PBEsol on HSE06 geometries run on bixbyite indium(III) oxide, Hg-on-In substitution, charge 0, spin 1/2, on the In site with 6 O at a mean 2.19 Å, about C2 symmetry, nucleus: In with 6 O at 2.14 to 2.23 Å, 4.35 Å from the atom with the most spin, mean of 2 alike finished: indium-115 quadrupole coupling constant eQV_zz/h = -131 MHz, Voronoi spin population of the atom = -0.001 electrons
DD-PBE0 on HSE06 geometries run on IGZO (P2/m), W-on-Ga substitution, Ga and Zn ordered in rows, charge +1, spin 1, about Cs symmetry, nucleus: In with 6 O at 2.15 to 2.26 Å, 3.7 Å from the atom with the most spin finished: indium-115 quadrupole coupling constant eQV_zz/h = 203 MHz, Voronoi spin population of the atom = 0.003 electrons